Q: What does LDA give for the (100) face of tetragonal PdSi [P4/nmm] (13.6 Å thick layer)?
A: The work function is 4.98 eV.

Task: estimate the LDA result for a two-dimensional structure of 4Hb-Se$_{2}$Ta [P6$_{3}$/mmc] (2-layer) (remark: doubtful).
Answer: work function 5.76 eV

Task: estimate the PBE+D3 result for a neutral Al vacancy (next to 1 Al and 3 Se) in a sheet of Al2SeS (36-atom cell) (remark: doubtful).
Answer: work function 5.48 eV

Q: What does r2SCAN give for the (100) surface of Cu3Se2 [P-421m] (12.8 Å film)?
A: The work function is 5.63 eV.

Q: What does r2SCAN give for the (11$\bar{2}$0) face of rhombohedral Au$_{6}$Cu [R$\bar{3}$m] (7.3 Å thick layer)?
A: The work function is 5.00 eV.

Task: estimate the vdW-DF-C09 result for a two-dimensional structure of rhombohedral AsAuBiCl [R3m] (3-layer) (remark: doubtful).
Answer: work function 5.13 eV

Task: estimate the PBE+D3(BJ) result for a two-dimensional structure of monoclinic MoReS$_{2}$Se$_{2}$ [Cm] (2-layer) (remark: doubtful).
Answer: work function 4.54 eV

Q: What does PBEsol give for the (11-20) surface of NiPt [P-6m2] (8.0 Å film)?
A: The work function is 5.14 eV.

Task: estimate the PBE result for the (11$\bar{2}$0) face of hexagonal MoNiP$_{2}$ [P6$_{3}$/mmc] (8.3 Å thick layer).
Answer: work function 4.67 eV

When CSi (6H, P63mc) is measured, the work function is 4.7 eV (300 K, n-type).
Q: What does PBEsol give for the (11$\bar{2}$0) face of trigonal CSi [P3m1] (7.7 Å thick layer)?
A: The work function is 4.90 eV.

Q: What does RPBE give for the (010) face of orthorhombic ordered W$_{0.6}$Mo$_{0.4}$ [Fmmm] (4.4 Å thick layer)?
A: The work function is 4.13 eV.

Task: estimate the PBE result for the (100) surface of RuNiSi4 [C2/m] (12.5 Å film).
Answer: work function 4.96 eV

Task: estimate the PBEsol result for the (100) face of orthorhombic CdPt$_{2}$Sr$_{2}$ [Immm] (9.1 Å thick layer).
Answer: work function 3.03 eV

Task: estimate the RPBE result for a (101)-oriented slab of CuNi (film thickness ~8 Å, {111}-oriented with respect to the parent cubic axes, Ag in place of the outermost Cu).
Answer: work function 4.44 eV

Task: estimate the LDA result for the (010) surface of TaNbCN [Cm] (4.5 Å film).
Answer: work function 4.00 eV

Task: estimate the PBEsol result for the (010) face of B27 SiTi (3.6 Å thick layer).
Answer: work function 4.35 eV

Task: estimate the PBE result for a (001) film of TiSi2 (about 11 Å thick, with Zr for the outermost Ti).
Answer: work function 3.33 eV

Q: What does LDA give for the (100) surface of MgCuP [Pnma] (9.7 Å film)?
A: The work function is 2.46 eV.

Task: estimate the PBEsol result for the (100) face of monoclinic Au$_{3}$CuSn$_{4}$ [C2/m] (16.1 Å thick layer).
Answer: work function 4.60 eV

Q: What does PBE give for a (001) film of HfC (about 12 Å thick)?
A: The work function is 4.14 eV.

Q: What does r2SCAN give for the neutral Bi$_{Te}$ defect (site 5 of 6) in a sheet of BiSb$_{2}$ScTe$_{6}$ (20-atom supercell) (remark: doubtful)?
A: The work function is 5.64 eV.

In experiments on NiSi2 (Fm-3m), the work function is 5.03 eV.
Task: estimate the LDA result for the (111) surface of NiSi2 [Fm-3m] (12.4 Å film).
Answer: work function 4.65 eV

Q: What does PBE give for the (010) surface of Ta5WC6 [Cmmm] (20.1 Å film)?
A: The work function is 3.78 eV.

Q: What does PBEsol give for the (100) surface of AgSi4 [Fmmm] (9.8 Å film)?
A: The work function is 4.55 eV.